## low-density amorphous InGaZnO<sub>4</sub> (5.53 g/cm³), Ga atom (bonded to 4 O; 3.50 Å from the defect) at an O vacancy holding one H (charge +1; as H on metal; the missing O was bonded to 1 In, 1 Ga and 1 Zn; nearest metals Ga at 1.7 Å, Zn at 2.0 Å, In at 2.3 Å, Ga at 2.8 Å and Ga at 3.3 Å)
LAK on r2SCAN geometries results
remark: such values missed their lab check; a learned potential made the glass; includes a lasting rearrangement of the glass
nuclear quadrupole coupling constant C_Q of ⁷¹Ga: -15.1 MHz